Computed values

| formula | space group | system | theory | result |
|---|---|---|---|---|
| CuAuLaCa | F4̄3m, No. 216 | europium on the calcium site (Eu_Ca), 1 in every 8 substituted | r²SCAN | density of states within about 0.4 eV of the Fermi energy 0.740 states/eV per atom; near-EF spin polarization 11.91 %; net μ_spin per cell 7.089 Bohr magnetons; largest atomic spin magnetic moment 6.884 Bohr magnetons |
| NiAg8In5 | Amm2 | - | mBEEF | density of states within about 0.4 eV of the Fermi energy 0.330 states/eV per atom |
| IrRuMoW | Pmmm, No. 47 | neutral ruthenium-on-molybdenum antisite defect (Ru_Mo), cell size N_atoms = 32 | HSE06 | density of states within about 0.4 eV of the Fermi energy 0.565 states/eV per atom |
| Al₄CoSc₂Ge₂ | I4/mmm, No. 139 | copper on the germanium site (Cu_Ge), 1 in every 8 substituted | HSE06 | density of states within about 0.4 eV of the Fermi energy 0.277 states/eV per atom |
| WNb₅C₃N₃ | P3m1, No. 156 | neutral nitrogen vacancy (V_N) (site 1 of 3), cell size N_atoms = 48 | HSE06 | density of states within about 0.4 eV of the Fermi energy 0.278 states/eV per atom |
| AlSc₂Y | P4/mmm, No. 123 | hafnium on the yttrium site (Hf_Y), 1 in every 8 substituted | r2SCAN+SOC | density of states within about 0.4 eV of the Fermi energy 1.173 states/eV per atom |
| CuLaO₃ | Imma, No. 74 | - | HSE12s | density of states within about 0.4 eV of the Fermi energy 0.191 states/eV per atom |
| Ca3RhGa3Ge2 | P-62m | neutral Ge-on-Ga antisite, 27-atom cell | PBEsol | density of states within about 0.4 eV of the Fermi energy 0.420 states/eV per atom |